Calculated properties

Crystal, Symmetry, Method, Mean density of states in a window of roughly ±0.2 eV centred on E_F [states/eV per atom], Elastic stiffness coefficient c11 [GPa], Elastic stiffness coefficient c12 [GPa], Elastic stiffness coefficient c13 [GPa], Elastic stiffness coefficient c33 [GPa], Elastic stiffness coefficient c44 [GPa]
Mn₅Pd, P6̄2m, DFT-HSE06, 0.888, 247.6, 382.0, 222.9, 526.7, 96.01